Calculated properties

| compound | space group | case | theory | remark | result |
|---|---|---|---|---|---|
| dried amorphous SiO2, with strained, exposed Si and 1.4 free OH per nm² | - | Si atom (in SiH3; bonded to 3 H, and to O of the surface) of reacted SiH4 (split into SiH3 (on O) and H (on Si)), coverage 0.69 per nm² | HSE06 ΔSCF on r2SCAN+rVV10 geometries | its lab check passed, but had no case like this; one small patch, and a learned potential made the glass; the surface is metastable, as it has a lower form; other products may be lower | Si 2p3/2 BE (vs. E_vac of the adsorbate-free surface, one-point calibration to experiment) 107.75 eV; ΔBE(Si 2p3/2) vs. the substrate peak -1.10 eV |
| amorphous In-Ga-Zn oxide (In:Ga:Zn = 2:1:1) | - | O atom (bonded to 3 In and 1 Ga; 2.96 Å from the defect) at interstitial H (charge -1; as H on metal; nearest metals In at 1.7 Å, In at 2.1 Å, Zn at 2.5 Å, In at 3.2 Å and In at 3.4 Å) | HSE06 on r2SCAN geometries | such values missed their lab check; a learned potential made the glass; usually not the lowest form at this charge; includes a lasting rearrangement of the glass | nuclear quadrupole coupling constant C_Q of ¹⁷O 2.43 MHz |
| an isolated pair of neutral Ni and Pd atoms | - | lowest electronic state found, the interaction energy over the bare nuclei's repulsion | scalar-relativistic r2SCAN | not checked against measurements | screening function at an interatomic distance of 0.7 Å 0.0216; screening function at an interatomic distance of 0.8 Å 0.0143; screening function at an interatomic distance of 0.9 Å 0.00978; screening function at an interatomic distance of 1 Å 0.00672; screening function at an interatomic distance of 1.1 Å 0.00458; screening function at an interatomic distance of 1.2 Å 0.00307 |
| the aqueous cleavage of the Si-Si bond of SiH3-SiH3 (a cluster model of silicon) by HCl | - | 3 further explicit waters, etchant at 1 mol/L, its parts already together, direct path with no adduct | ωB97M-V/C-PCM//B3LYP-D4 | this method missed its lab check; the change with temperature is unreliable | per-bond log10 TST rate (rate in s⁻¹) for 1 M preassociated etchant at T = 80 °C -8.9 |
| N_O defect in melt-quenched amorphous InGaZnO4 (quench rate: 270 K/ps) | - | O site, original bond lengths 1.88 Å (Ga), 2.08 Å (In), 2.28 Å (Zn), 2.36 Å (In) | hybrid DFT (HSE06) | a learned potential made the glass; not checked against measurements, and a related check on crystals missed; a single hole may be bound too weakly; one site in one model; includes a lasting rearrangement of the glass | U_eff 0.10 eV |
| isolated Cu atom adsorbed at the B-type ledge of Ir(111) (triangular microfacet geometry) | - | - | transition-state theory on r2SCAN+rVV10 | this method missed its lab check on barriers; the program warned about an electronic state; only a scale, as the barrier is under 3 kT | single-path rate of terrace migration by hopping at 400 °C 1.2e+11 s⁻¹ |
| amorphous Ga-Zn oxide (Ga:Zn = 2:1) | - | Zn atom (neighbours O at 1.93, 1.94, 1.96 and 1.99 Å; nearest metal Ga at 3.02 Å; 4.93 Å from the defect) at an O vacancy (charge +1; the missing O was bonded to 2 Ga and 2 Zn; nearest metals Ga at 2.2 Å, Ga at 2.3 Å, Zn at 2.4 Å, Zn at 2.6 Å and Ga at 3.5 Å) | HSE06 on r2SCAN geometries | not checked against measurements; a learned potential made the glass; the isotropic part lacks core polarization; this form is never the stable one in HSE06 | isotropic value of the ⁶⁷Zn hyperfine A tensor 8.4 MHz; smallest-magnitude principal value of the ⁶⁷Zn hyperfine tensor 7.8 MHz; intermediate-magnitude ⁶⁷Zn A-tensor principal component 7.9 MHz; zinc-67 principal hyperfine parameter A of largest magnitude 9.3 MHz |
| reaction CoO2(g) + e⁻ → CoO(g) + O⁻(g) | - | - | ωB97M-V//ωB97X-D3(BJ) | not checked against measurements; a ground state's spin is unsure; spin-contaminated | thermochemical onset at 0 K 1.85 eV |
| NTa | P-6m2 | WC-type phase, hydrostatically compressed to 8 GPa, then stretched along [0001], other stresses kept at their preload values, stress and strain measured from the preloaded state | DFT (r2SCAN) | - | Cauchy stress at 15% tensile strain 93.4 GPa |
| clean Si(001)-(2×1) with rebonded SB steps | - | reaction Si2H6(g) → Si2H5* + H* (dissociative adsorption) at the two atoms of the upper terrace's last dimer (bare Si and bare Si), in-plane supercell area 4.73 nm² | r2SCAN+rVV10 | not checked against measurements; the steps were kept buckled, though a level form with spins is lower in some methods | ΔE_ads before reaction (negative if bound) -0.63 eV; reaction energy relative to the separated reactants -2.34 eV |
| AlEt3 adsorbed on AlN(0001), with NH2 on three in four of the top Al atoms and NH3 on the rest | - | intact molecule, surface coverage 1.00 nm^-2 | r2SCAN+rVV10 | not checked against measurements; the slab has an unscreened polarization field; counts from the monomer, though the vapour can be largely dimers | ΔE_ads (negative means binding) -1.26 eV |
| β-Ga2O3 | C2/m | vacancy of O next to interstitial H, charge +1, on the O site with 3 Ga at 1.84 to 1.94 Å | DFT (r2SCAN) | such values missed their lab check, which had only other elements; the H fills the vacancy | Ga 2p XPS binding energy shift from the pristine host (initial-state approximation, one atom 1.7 Å away from the defect center) 0.66 eV; average change in gallium 2p binding energy from its perfect-crystal value for 2 atoms 2.2 Å from the defect center (initial-state approximation) 0.89 eV |
| reaction Ti(NH2)CpCl3* → TiCpCl3* + NH2* on N/Ti-terminated TiN(100) | - | - | RPBE//rev-vdW-DF2 | - | Ea from the adsorbed reactant 1.31 eV |
| OH-terminated 4H-SiC(0001) (one OH per surface Si atom) | - | in-plane cell area 0.98 nm² | HSE06-D3(BJ)//r2SCAN+rVV10 | on the hexagonally stacked one of this polytype's two terraces | E_HOMO − E_vac of the slab -6.28 eV; conduction band minimum of the slab relative to vacuum -2.91 eV |
| N-substituted 3C-SiC (F-43m) at a doping level of 3.0×10²¹ atoms/cm³ (6.25% of Si lattice positions) | - | without spin-orbit coupling, r2SCAN cell size and shape kept as before doping, periodically spaced neutral dopants, local point group 3m | TASK on r2SCAN geometries | not checked against measurements; one dopant per cell can't show mixed charge states | ratio of free-carrier concentration in the host bands to dopant concentration 0.00 |
| dissociative (e,2e) reaction of gas-phase GaCl2(OCH2CF3) leading to atomic Cl and rearranged GaCl(OCH2CF3)⁺ | - | - | r2SCAN-D4//ωB97X-D3(BJ) | not checked against measurements | thermochemical onset at 0 K 11.78 eV |
| Si2H6(ad) + Cl(ad) → SiH3SiH2(ad) + HCl(ad) on IrSi(011) (Si termination, b < a < c) | - | - | harmonic transition-state theory on rev-vdW-DF2 | this method missed its lab check on barriers | log10 of the forward rate coefficient in s⁻¹ per surface site at 200 °C, for unit coverages of the reactants 0.0; log10 of the forward rate coefficient in s⁻¹ per surface site at 300 °C, for unit coverages of the reactants 2.2; log10 of the forward rate coefficient in s⁻¹ per surface site at 400 °C, for unit coverages of the reactants 3.7 |
| 4 ML WS2 with layer sequence (AbA)(BcB)(CaC)(AbA) | - | stacking read from the bottom up, capitals denote anions, electrostatically doped in a symmetric double-gate geometry, carrier temperature 300 K, ions clamped | rev-vdW-DF2 | not checked against measurements | fraction of the 2DEG in layer 1 from the bottom at sheet density ns = 0.3×10¹³ cm⁻² 0.33; fraction of the 2DEG in layer 2 from the bottom at sheet density ns = 0.3×10¹³ cm⁻² 0.40; fraction of the 2DEG in layer 3 from the bottom at sheet density ns = 0.3×10¹³ cm⁻² 0.22; fraction of the 2DEG in layer 4 from the bottom at sheet density ns = 0.3×10¹³ cm⁻² 0.06; fraction of the 2DEG in layer 1 from the bottom at sheet density ns = 1×10¹³ cm⁻² 0.32; fraction of the 2DEG in layer 2 from the bottom at sheet density ns = 1×10¹³ cm⁻² 0.37 |
| a-Y2O3 on a-SiO2 | - | Y atom (bonded to 6 O at 2.17 to 2.42 Å; 5.1 Å into the amorphous Y2O3 from the interface) in a stack | PBEsol ΔSCF on HSE06 geometries | atoms' shifts narrowly missed their lab check; one small model of the interface | Y 3d XPS peak shift towards higher binding energy from the average position inside the amorphous Y2O3 0.02 eV; initial-state ΔBE(Y 3d) vs. mean line in the a-Y2O3 interior 0.04 eV; final-state part of the Y 3d CLS (vs. a-Y2O3 interior mean) -0.02 eV |
| gas-phase dissociative ionization e⁻ + ScCl2(NHMe) → ScCl(NHMe)⁺ + Cl + 2 e⁻ | - | - | r2SCAN-D4//ωB97X-D3(BJ) | not checked against measurements | thermochemical onset at 0 K 11.48 eV |
| Ca adatom on free-standing graphene with a tetravacancy (one C and its three nearest neighbours removed) | - | - | RPBE on r2SCAN+rVV10 geometries | the same calculation in r2SCAN+rVV10 missed its lab check | E_bind at the most favourable binding site, free-atom reference, positive when bound 3.09 eV; energy at the penetration transition state, referenced to the free atom -2.03 eV; relative energy of the deepest site (zero: adatom on pristine sheet) -2.73 eV; transition-state energy for passing through the sheet, relative to an adatom on the pristine sheet -1.67 eV |
| the second intermediate in the aqueous cleavage of the Si-Ge bond of Si(OSiH3)2(GeH3)-GeH3 (a cluster model of SiGe under its native oxide) by HF | - | 3 further explicit waters, etchant at 1 mol/L, associative path; at this point: with the bond broken and a new group on the center | ωB97M-V/SMD//B3LYP-D4 | - | net atomic charge of the silicon centre from intrinsic atomic orbitals 1.60 e; IAO charge on the leaving Ge -0.30 e; new-bond Si–F Wiberg index 0.61 |
| F_O in amorphous In-Zn oxide (In:Zn = 1:3) | - | site: O, original neighbors: Zn 1.95 Å, Zn 2.00 Å, Zn 2.03 Å, In 2.05 Å, Fermi level: CBM, reference states: ½F2 and ½O2 | DD-PBE0 | a learned potential made the glass; not checked against measurements; one site in one model | defect formation energy, q = +1 -0.49 eV |
| aqueous Si(OSiH3)2F-OSiH3 + HCl reaction (Si–O cleavage, SiO2 cluster model) | - | 3 further explicit waters, etchant at 1 mol/L, its parts already together, a second alternative to the lowest path found, associative path | LC-ωPBE-D3(BJ)/SMD//B3LYP-D4 | this method missed its lab check | Gibbs free energy of activation ΔG‡ at 25 °C for the greatest climb from the reactants or any previously reached minimum 92.7 kJ mol⁻¹ |
| gaseous Ge(dmap)2 | - | dmap: 1-dimethylamino-2-propoxo | PBE0-D3(BJ) | - | central-atom-to-ligand Ge-O distance 1.870 Å; central-atom-to-ligand Ge-N distance 2.388 Å; central Ge atomic charge from intrinsic atomic orbitals 0.66 e; Bader charge of the central Ge atom 1.25 e |
| a-InGaZnO (In:Ga:Zn = 3:1:1) | - | O atom (bonded to 3 In; 3.34 Å from the defect) at an O vacancy holding two H (charge 0; as two H on metals; the missing O was bonded to 2 In and 2 Zn; nearest metals Zn at 1.9 Å, In at 2.2 Å, Zn at 2.5 Å, In at 2.5 Å and Zn at 3.0 Å) | DFT (r2SCAN) | such values missed their lab check; a learned potential made the glass | nuclear quadrupole coupling constant C_Q of ¹⁷O 6.13 MHz; quadrupolar asymmetry 0.23 |
| gas-phase reaction BH2(NiPr2) → BH2 + NiPr2 | - | - | CCSD(T)//PBE0-D3(BJ) | not checked against measurements | bond dissociation energy at 298 K (as an enthalpy) 544.2 kJ mol⁻¹ |
| β-Si3N4(0001) with 6.0 OH and 6.0 NH per nm² | - | reaction O-H* + HfCp2Me2 → O-Hf(C5H5)2Me* + CH4 (HfCp2Me2 = bis(cyclopentadienyl)dimethylhafnium), 1.50 nm² cell | r2SCAN+rVV10 | the slab has a lower form | H–C separation at the saddle point for the bond that forms 1.33 Å; Hf–O separation at the saddle point for the bond that forms 3.31 Å; O–H separation at the saddle point for the bond that breaks 1.29 Å; Hf–C separation at the saddle point for the bond that breaks 2.38 Å; lower bound on the saddle-point imaginary frequency 983 cm⁻¹; ZPE(TS) − ZPE(separated reactants) -0.04 eV |
| a-HfO2 slab with 6.7 surface OH per nm² | - | reaction [C5H7O2]* + Hf(MeCp)2Me(OMe) → Me* + [C5H7O2]Hf(MeCp)2(OMe)* (Hf(MeCp)2Me(OMe) = methoxo(methyl)bis(methylcyclopentadienyl)hafnium) at a full inhibitor layer of acetylacetone (enol) (bound by Hacac + OH* → C5H7O2* + H2O; 3.3 per nm²), 1.19 nm² slab cell, gas phase at 10 Pa | transition-state theory on r2SCAN+rVV10 | not checked against measurements; a product has no bond to the surface, and might desorb; an unconfirmed saddle; one patch of a glass that a learned potential made; with estimated vibrations | log10 of the reverse rate constant in s⁻¹ at 250 °C -0.3 |
| ionizing electron–molecule collision e + Zr(NH2) → NH2 + Zr⁺ + 2e in the gas phase | - | - | CCSD(T)//ωB97X-D3(BJ) | not checked against measurements; a ground state's spin is unsure; an atom's spin-orbit lowering may be too small | thermochemical onset at 0 K 10.66 eV |
| CNH2(ads) → CNH(ads) + H(ads) on the Mo(111) surface | - | - | harmonic transition-state theory on rev-vdW-DF2 | this method missed its lab check on barriers | base-10 logarithm of the forward reaction rate constant in s⁻¹ at 200 °C 6.0; base-10 logarithm of the forward reaction rate constant in s⁻¹ at 300 °C 7.3; base-10 logarithm of the forward reaction rate constant in s⁻¹ at 400 °C 8.3; log10(k_rev/s⁻¹) at 300 °C, per site at unit coverages 1.8 |
| InGaZnO4 (R3m) with Hf on 11.1% of the Zn sites (1.4×10²¹ cm⁻³) | - | crystal with Ga and Zn in separate layers, periodic array of neutral dopants, at the undoped r2SCAN lattice, no spin-orbit coupling | TASK on r2SCAN geometries | not checked against measurements | root-mean-square matrix element for electron scattering by dopants, multiplied by the cell volume, at wavevector transfer 0.73 Å⁻¹ and 1.51 eV from the band edge 10 eV Å³ |